DFT results

monoclinic WTi2VC4 (tungsten titanium vanadium carbide) (space group C2/m, #12) by PBEsol -> electronic density of states near the Fermi level (within about 0.2 eV) 0.386 states/eV per atom, VRH shear modulus G 222.8 GPa, polycrystalline Young's modulus (Hill) 540.3 GPa, Poisson's ratio (Hill) 0.212, longitudinal sound velocity vl (polycrystalline) 8.660 km/s, speed of sound (shear waves, polycrystal) 5.234 km/s